Computed values

Within BEEF-vdW, Sc4In3N7 (R3m) (-4.5% uniaxial strain along [0001]) is found to have a total energy per atom referenced to zero strain of 25.21 meV per atom and a uniaxial tensile stress (negative in compression) of -14.26 GPa.

HfZr4 (Immm) (+2% biaxial strain in the (010) plane, other dimensions held) was studied in PET-MAD-S 1.6 (machine-learned potential), where its total energy per atom referenced to zero strain equals 12.06 meV per atom and its average in-plane normal stress (+ tensile, − compressive) equals 4.031 GPa.

HfPtS4 (P-3m1) (+2% biaxial strain in the (0001) plane) was studied in SevenNet-0+D3(BJ) (machine-learned potential), where its total energy per atom referenced to zero strain equals 7.169 meV per atom and its average in-plane normal stress (+ tensile, − compressive) equals 2.928 GPa.

Within GFN1-xTB (tight binding), Ga4P2AsSb (P3m1) (+2% uniaxial strain along [1-100]) is found to have a total energy per atom referenced to zero strain of 2.315 meV per atom and a uniaxial tensile stress (negative in compression) of 1.578 GPa.

Within CHGNet 0.3.0 (machine-learned potential), K2CoF2Br2 (C2/m) (+2% biaxial strain in the (001) plane, other dimensions held) is found to have a total energy per atom referenced to zero strain of 2.700 meV per atom and an average in-plane normal stress (+ tensile, − compressive) of 0.870 GPa.

CaAg3Ga2 (Cmmm) (+2% biaxial strain in the (001) plane) was studied in r²SCAN-L (remark: doubtful), where its total energy per atom referenced to zero strain equals 5.559 meV per atom.

Within r²SCAN+D4, In2Al2PAs3 (P-4m2) (+2% biaxial strain in the (110) plane) is found to have a total energy per atom referenced to zero strain of 6.034 meV per atom and an average in-plane normal stress (+ tensile, − compressive) of 1.921 GPa.

Within WC, Rb2AuH5 (I4mm) (+2.4% biaxial strain in the (001) plane) is found to have a total energy per atom referenced to zero strain of 1.785 meV per atom and an average in-plane normal stress (+ tensile, − compressive) of 0.617 GPa.

Within LAK, AlGe2Sb (I-42d) (-0.8% biaxial strain in the (001) plane) is found to have a total energy per atom referenced to zero strain of 1.146 meV per atom and an average in-plane normal stress (+ tensile, − compressive) of -0.836 GPa.

Within MACE-MPA-0 (machine-learned potential), Ti4Ta4SiGe3 (Amm2) (+1.2% biaxial strain in the (100) plane) is found to have a total energy per atom referenced to zero strain of 5.375 meV per atom and an average in-plane normal stress (+ tensile, − compressive) of 4.089 GPa.

SrPdF6 (Fm-3m) (+3% biaxial strain in the (001) plane) was studied in r²SCAN+D3(BJ), where its total energy per atom referenced to zero strain equals 13.93 meV per atom and its average in-plane normal stress (+ tensile, − compressive) equals 3.377 GPa.

tetragonal PbTiO3 (P4mm) (+1.5% biaxial strain in the (110) plane) was studied in LDA, where its total energy per atom referenced to zero strain equals 3.651 meV per atom and its average in-plane normal stress (+ tensile, − compressive) equals 3.206 GPa.

Within r²SCAN+D3(BJ), ThSe2Cl2 (C2/m) (+3% biaxial strain in the (001) plane, other dimensions held) is found to have a total energy per atom referenced to zero strain of 11.60 meV per atom and an average in-plane normal stress (+ tensile, − compressive) of 1.978 GPa.

Within PBEsol, ScAlN2 (C2/m) (+2% uniaxial strain along [100], other dimensions held) is found to have a total energy per atom referenced to zero strain of 5.774 meV per atom and a uniaxial tensile stress (negative in compression) of 9.604 GPa.

Cu2InGaSe2Te2 (C2) (+3% biaxial strain in the (001) plane, other dimensions held) was studied in PET-OMAD-S (machine-learned potential), where its total energy per atom referenced to zero strain equals 17.42 meV per atom and its average in-plane normal stress (+ tensile, − compressive) equals 3.396 GPa.

cubic perovskite CsCaBr3 (Pm-3m) (+0.5% uniaxial strain along [001]) was studied in PBEsol, where its total energy per atom referenced to zero strain equals 0.100 meV per atom and its uniaxial tensile stress (negative in compression) equals 0.232 GPa.

Mg4SeTe3 (I-42m) (+1.6% biaxial strain in the (001) plane, other dimensions held) was studied in r2SCAN, where its total energy per atom referenced to zero strain equals 4.237 meV per atom and its average in-plane normal stress (+ tensile, − compressive) equals 1.294 GPa.

HgTe (P3221) (+1.2% shear strain between [11-20] and [0001]) was studied in MACE-MPA-0 (machine-learned potential), where its total energy per atom referenced to zero strain equals 0.197 meV per atom and its tangential stress equals 0.158 GPa.

InGa2N3 (I-4m2) (+3% uniaxial strain along [001]) was studied in PBEsol, where its total energy per atom referenced to zero strain equals 4.962 meV per atom and its uniaxial tensile stress (negative in compression) equals 4.416 GPa.

InGa5Bi6 (P3m1) (-3% biaxial strain in the (0001) plane, other dimensions held) was studied in PET-OMAD-S (machine-learned potential), where its total energy per atom referenced to zero strain equals 17.73 meV per atom and its average in-plane normal stress (+ tensile, − compressive) equals -3.092 GPa.

Zn6S5Te (Cm) (+2% uniaxial strain along [010]) was studied in PET-OMat-S (machine-learned potential), where its total energy per atom referenced to zero strain equals 2.153 meV per atom and its uniaxial tensile stress (negative in compression) equals 1.586 GPa.

Within r2SCAN, zinc-blende ZnSe (F-43m) (+2% biaxial strain in the (110) plane, other dimensions held) is found to have a total energy per atom referenced to zero strain of 8.063 meV per atom and an average in-plane normal stress (+ tensile, − compressive) of 2.849 GPa.

Within PET-OMAD-S (machine-learned potential), wurtzite BeO (P63mc) (-2.25% uniaxial strain along [0001]) is found to have a total energy per atom referenced to zero strain of 4.926 meV per atom and a uniaxial tensile stress (negative in compression) of -10.02 GPa.

Within rev-vdW-DF2, B1 PbSe (+0.5% biaxial strain in the (110) plane) is found to have a total energy per atom referenced to zero strain of 0.383 meV per atom and an average in-plane normal stress (+ tensile, − compressive) of 0.463 GPa.

Within r2SCAN, Rb3TlCl4 (I4/mmm) (-1.5% biaxial strain in the (100) plane) is found to have a total energy per atom referenced to zero strain of 2.486 meV per atom and an average in-plane normal stress (+ tensile, − compressive) of -0.786 GPa.

CaZn7O8 (P3m1) (+2.25% biaxial strain in the (10-10) plane) was studied in rigid-ion Morse (force field), where its total energy per atom referenced to zero strain equals 4.551 meV per atom and its average in-plane normal stress (+ tensile, − compressive) equals 2.672 GPa.

wolframite-type ScNbO4 (P2/c) (+3% biaxial strain in the (001) plane) was studied in r²SCAN-L, where its total energy per atom referenced to zero strain equals 17.11 meV per atom and its average in-plane normal stress (+ tensile, − compressive) equals 7.916 GPa.

Within PBEsol, TaRu5Si4 (P4/mmm) (+1.5% biaxial strain in the (110) plane) (remark: doubtful) is found to have a total energy per atom referenced to zero strain of 7.258 meV per atom.

Within PET-OMat-S (machine-learned potential), ScRhPt2 (P4/mmm) (-2% uniaxial strain along [100]) is found to have a total energy per atom referenced to zero strain of 3.627 meV per atom and a uniaxial tensile stress (negative in compression) of -3.650 GPa.

Within PET-OMat-S (machine-learned potential), Ca2Mg2Au4AlGa (C222) (-4.5% biaxial strain in the (010) plane) is found to have a total energy per atom referenced to zero strain of 18.06 meV per atom and an average in-plane normal stress (+ tensile, − compressive) of -3.206 GPa.

Within LDA, SiTe2 (Ibam) (+1.5% biaxial strain in the (001) plane, other dimensions held) is found to have a total energy per atom referenced to zero strain of 1.075 meV per atom and an average in-plane normal stress (+ tensile, − compressive) of 0.454 GPa.

Within r2SCAN, Ba4O3 (P-43m) (+3.6% biaxial strain in the (111) plane, other dimensions held) is found to have a total energy per atom referenced to zero strain of 19.07 meV per atom and an average in-plane normal stress (+ tensile, − compressive) of 2.477 GPa.